{"compound": "tetragonal HfRuSr2O6", "space_group": "I4/m", "system": "F at the O position (FO) (4-fold site), 16.7% F substitution", "method": "AM05", "total magnetic moment per cell [Bohr magnetons]": 0.894, "maximum local spin moment [Bohr magnetons]": 0.479}
{"compound": "w-aluminum nitride", "system": "C at the N position (CN), 5.56% C substitution", "method": "r2SCAN meta-GGA", "total magnetic moment per cell [Bohr magnetons]": 0.998, "maximum local spin moment [Bohr magnetons]": 0.315}